When YLuSe2F2 [R-3m, No. 166] (+0.8% biaxial strain parallel to (0001)) is calculated with DFT (PBE), the hole conductivity effective mass (directional harmonic mean) is 0.423 m₀, the ΔE vs. the undeformed cell is 1.209 meV/atom and the mean in-plane normal stress in the tension-positive convention is 1.152 GPa.
When Sc2InAlO6 [R3, No. 146] (+1% biaxial strain parallel to (0001)) is calculated with DFT-LDA, the hole conductivity effective mass (directional harmonic mean) is 1.719 m₀.
When zinc-blende GaN [F-43m] (+2% biaxial strain in the (110) plane) is calculated with DFT (PBE), the hole conductivity effective mass (directional harmonic mean) is 0.342 m₀. When unstrained GaN (zincblende, wurtzite) is measured, the hole mass is 0.6 m_e (300 K).
When SiC (carborundum) [P-6m2, No. 187] (+1.2% biaxial strain parallel to (0001)) is calculated with r²SCAN+rVV10 (remark: doubtful), the hole conductivity effective mass (directional harmonic mean) is 0.744 m₀. As measured, unstrained SiC (α, P63mc) has a hole mass of 1 m_e (weighted average).
When InBN2 [R3m] (at 5 GPa) is calculated with AM05, the hole conductivity effective mass (directional harmonic mean) is 0.364 m₀.
We ran GFN1-xTB (tight binding) on W2Mo2S3Se5 [P3m1] (+1.5% biaxial strain in the (0001) plane, other dimensions held) and found that its hole conductivity effective mass (directional harmonic mean) is 0.819 m₀, its ΔE vs. the undeformed cell is 4.831 meV/atom and its mean in-plane normal stress in the tension-positive convention is 2.718 GPa.
We ran revTPSS on Ba2ScNbO6 [P4/mmm, No. 123] (uniaxial strain ∥ [110]: +3%) (remark: doubtful) and found that its hole conductivity effective mass (directional harmonic mean) is 1.597 m₀.
When a freestanding sheet of MoSeTe (isotropic in-plane strain of +3.6%) is calculated with GLLB-SC (remark: doubtful), the hole conductivity effective mass (directional harmonic mean) is 0.544 m₀.
When hexagonal trilithium antimonide [P63/mmc, No. 194] is calculated with DFT (r2SCAN), the hole conductivity effective mass (directional harmonic mean) is 0.474 m₀.
When a freestanding sheet of WMo3SSe7 (isotropic in-plane strain of -1%) is calculated with DFT (PBE), the hole conductivity effective mass (directional harmonic mean) is 0.605 m₀, the ΔE vs. the undeformed cell is 2.968 meV/atom and the mean in-plane 2D stress (positive = tensile) is -1.446 N/m.
When SnGeSi2O8 [P1] (+1% biaxial strain in the (001) plane) is calculated with DFT (PBE) (remark: doubtful), the hole conductivity effective mass (directional harmonic mean) is 2.916 m₀.
We ran DFT (r2SCAN) on ScPb2NbO6 [Amm2] and found that its hole conductivity effective mass (directional harmonic mean) is 0.654 m₀.
When beta-YPS is calculated with DFT (PBE) (remark: doubtful), the hole conductivity effective mass (directional harmonic mean) is 2.598 m₀.
We ran DFT (PBEsol) on GaAl6N7 [R3m, No. 160] (+3% biaxial strain parallel to (0001)) and found that its hole conductivity effective mass (directional harmonic mean) is 0.702 m₀, its ΔE vs. the undeformed cell is 26.90 meV/atom and its mean in-plane normal stress in the tension-positive convention is 13.00 GPa.
We ran DFT (PBE) on GeSiN2O [Cm, No. 8] (uniaxial strain ∥ [100]: -3%) (remark: doubtful) and found that its hole conductivity effective mass (directional harmonic mean) is 3.528 m₀.
We ran TPSS on Sr2PbTi3O9 [P4/mmm, No. 123] (8 GPa) (remark: doubtful) and found that its hole conductivity effective mass (directional harmonic mean) is 1.363 m₀.
When Ge3Si3N8 [Cc, No. 9] (10 GPa) is calculated with DFT (PBE) (remark: doubtful), the hole conductivity effective mass (directional harmonic mean) is 1.401 m₀.
We ran DFT (r2SCAN) on Ti3ZrO8 [P-4m2, No. 115] (lattice parameters set to Hf3ZrO8 values) and found that its hole conductivity effective mass (directional harmonic mean) is 1.477 m₀.
When rutile-type calcium dichloride is calculated with WC, the hole conductivity effective mass (directional harmonic mean) is 2.079 m₀.
When MnBiS2Cl [C2/m] (+3% biaxial strain in the (001) plane) is calculated with DFT (PBEsol), the hole conductivity effective mass (directional harmonic mean) is 0.525 m₀, the maximum spin magnetic moment on a single atom is 4.262 μ_B, the ΔE vs. the undeformed cell is 9.658 meV/atom and the mean in-plane normal stress in the tension-positive convention is 2.447 GPa.
When cubic strontium titanium trioxide (-3% biaxial strain parallel to (111)) is calculated with DFT (r2SCAN), the hole conductivity effective mass (directional harmonic mean) is 1.141 m₀, the ΔE vs. the undeformed cell is 27.91 meV/atom and the mean in-plane normal stress in the tension-positive convention is -12.98 GPa.
When W2S3Te [P3m1, No. 156] (uniaxial strain ∥ [1-100]: -1%) is calculated with rev-vdW-DF2, the hole conductivity effective mass (directional harmonic mean) is 0.893 m₀, the ΔE vs. the undeformed cell is 1.343 meV/atom and the uniaxial stress σ (positive in tension) is -2.111 GPa.
We ran PBE+SOC on CsLiSO [P3m1, No. 156] (remark: doubtful) and found that its hole conductivity effective mass (directional harmonic mean) is 6.258 m₀.
When BaSrZrTiO6 [Pmm2, No. 25] (-2.4% strain along [001], no Poisson relaxation) is calculated with LAK, the hole conductivity effective mass (directional harmonic mean) is 1.369 m₀.
When In2AlP2As [P3m1, No. 156] (lattice parameters set to Ga2AlP2As values) is calculated with WC, the hole conductivity effective mass (directional harmonic mean) is 0.209 m₀.
We ran revTPSS on LaLuAl2O6 [Imm2, No. 44] (remark: doubtful) and found that its hole conductivity effective mass (directional harmonic mean) is 0.958 m₀.
We ran rSCAN on LiAgGa2S4 [I-42m, No. 121] (remark: doubtful) and found that its hole conductivity effective mass (directional harmonic mean) is 0.881 m₀.
When YScInN3 [P3m1, No. 156] is calculated with DFT (PBEsol), the hole conductivity effective mass (directional harmonic mean) is 0.589 m₀, the Voigt–Reuss–Hill shear modulus is 105.8 GPa, the isotropic Young's modulus in the Voigt–Reuss–Hill (VRH) scheme is 266.6 GPa, the elastic constant C11 is 355.2 GPa and the elastic constant C12 is 111.8 GPa.
When Pb4SSe3 [Pm] (at 2 GPa) is calculated with rev-vdW-DF2 (remark: doubtful), the hole conductivity effective mass (directional harmonic mean) is 0.209 m₀.
When CaBe2N2 [P-3m1] is calculated with WC, the hole conductivity effective mass (directional harmonic mean) is 0.563 m₀.
We ran PBE+D3(BJ) on Sn2ZnO3 [Cmm2] and found that its hole conductivity effective mass (directional harmonic mean) is 0.395 m₀.
When HfSnSiGeO8 [Imm2, No. 44] is calculated with DFT (PBEsol), the hole conductivity effective mass (directional harmonic mean) is 1.504 m₀.